Calculated properties

B2GP-PLYP-D3(BJ)//ωB97X-D3(BJ) run on gas-phase dissociative electron attachment e⁻ + Al(iPr)Cl2 → Al(iPr)Cl + Cl⁻ (remark: not checked against measurements) finished: thermochemical threshold energy at 0 K = 1.49 eV
PBE0-D3(BJ)//ωB97X-D3(BJ) run on dissociative electron attachment to gas-phase ReO₂Cl₂ yielding ReOCl₂⁻ + O (remark: not checked against measurements) finished: thermochemical threshold energy at 0 K = 3.78 eV
PBE0-D3(BJ)//ωB97X-D3(BJ) run on gas-phase dissociative ionization e⁻ + IrCp(CO)(PH3) → IrCp(CO) + PH3⁺ + 2 e⁻ (remark: not checked against measurements; a ground state's spin is unsure) finished: thermochemical threshold energy at 0 K = 12.27 eV
CCSD(T)//ωB97X-D3(BJ) run on the gas-phase dissociative electron attachment e⁻ + EtOH → CH2OH⁻ + CH3, parent molecule: ethanol (remark: not checked against measurements) finished: thermochemical threshold energy at 0 K = 3.87 eV
ωB97M-V//ωB97X-D3(BJ) run on dissociative electron ionisation of an isolated AlCl₂Br molecule into AlCl₂⁺, atomic bromine and 2 outgoing electrons (remark: not checked against measurements) finished: thermochemical threshold energy at 0 K = 11.97 eV
ωB97M-V//ωB97X-D3(BJ) run on the gas-phase dissociative ionization e⁻ + 4-CF3C6H4NH2 → C7H4F3 (SMILES FC(F)(F)c1cc[c]cc1) + NH2⁺ + 2 e⁻, parent molecule: 4-(trifluoromethyl)aniline finished: thermochemical threshold energy at 0 K = 15.70 eV
PBE0-D3(BJ)//ωB97X-D3(BJ) run on the gas-phase ion-pair formation e⁻ + InH2(NMe3) → InH(NMe3)⁺ + H⁻ + e⁻ (remark: not checked against measurements) finished: thermochemical threshold energy at 0 K = 7.65 eV
B2GP-PLYP-D3(BJ)//ωB97X-D3(BJ) run on EI fragmentation Co(PF₃)₂ + e⁻ → [PF₃]⁺ + Co(PF₃) + 2e⁻ (gas phase) (remark: not checked against measurements; the double hybrid and the other functionals disagree; spin-contaminated; an electronic state is unsure) finished: thermochemical threshold energy at 0 K = 11.34 eV
PBE0-D3(BJ)//ωB97X-D3(BJ) run on neutral loss of SH on electron ionization of gaseous Ta(SH)₅ (products: Ta(SH)₄⁺ + SH + 2 e⁻) (remark: not checked against measurements) finished: thermochemical threshold energy at 0 K = 9.38 eV
B2GP-PLYP-D3(BJ)//ωB97X-D3(BJ) run on gas-phase dissociative electron attachment e⁻ + Si(nPr)Cl3 → Si(nPr)Cl2 + Cl⁻ (remark: not checked against measurements) finished: thermochemical threshold energy at 0 K = 1.22 eV
r2SCAN-D4//ωB97X-D3(BJ) run on electron-attachment-induced cleavage of vapor-phase FeF₂(CO)₂ into neutral FeF(CO)₂ and the atomic fluorine anion (remark: not checked against measurements; a ground state's spin is unsure) finished: thermochemical threshold energy at 0 K = 0.90 eV
PBE0-D3(BJ)//ωB97X-D3(BJ) run on the gas-phase dissociative electron attachment e⁻ + RuCpH → RuH⁻ + Cp (remark: not checked against measurements) finished: thermochemical threshold energy at 0 K = 3.00 eV